First-principles data

crystal, space group, method, remark, result
DyScNi4 (100) surface, F-43m, "PET-MAD (on structures that it relaxed, not DFT)", -, "MLIP activation barrier E_a for N2 dissociation from the gas phase at MLIP-optimized geometries 0.00 eV; ΔE‡(N2* dissociation, MLIP//MLIP) 1.24 eV"
CsCl-type TiZn (211) surface, -, r2SCAN+rVV10, -, workfunction 4.0 eV
CsHg, R-3m, r2SCAN+rVV10, -, total magnetic moment per atom 0.0 μB per atom
uranium dialuminide, P63/mmc, r2SCAN meta-GGA, -, total magnetic moment per atom 0.0 μB per atom
NaTmS2, R-3m, r2SCAN meta-GGA, 4f levels left out, theoretical direct band gap 3.65 eV
Ca2YF7, C2, r2SCAN+rVV10, -, total magnetic moment per atom 0.0 μB per atom
La3Mg3Ni2Au, Pnma, r2SCAN meta-GGA, -, calculated density 6.45 g/cm^3; E_compound − E_competing phases 19 meV/atom; cohesive energy per atom 3.66 eV/atom; N(E_F) 0.62 per eV per atom
Tl2Cd2O3, P21/c, r2SCAN+rVV10, -, total magnetic moment per atom 0.0 μB per atom
RbKSiF6, F-43m, "an estimate of Eu²⁺'s light (r2SCAN+U ΔSCF and a learned potential's force constants, scaled to measurement)", -, estimated energy of the Eu(II) 5d → 4f emission transition 3.71 eV
yttrium oxycarbonate, C2/c, r2SCAN meta-GGA, -, calculated density 4.62 g/cm^3; E_compound − E_competing phases -58 meV/atom; cohesive energy per atom 6.85 eV/atom
KLaBe3O5, P321, r2SCAN+rVV10, -, formation enthalpy -2.8 eV/atom
Hf2Pd5Au (112) surface, P4/mmm, RPBE, -, RPBE activation energy for H2 dissociation from the gas phase 0.50 eV; H2 dissociation TS energy (RPBE) 0.50 eV; DFT-RPBE energy of side-by-side H2 dissociation products -0.28 eV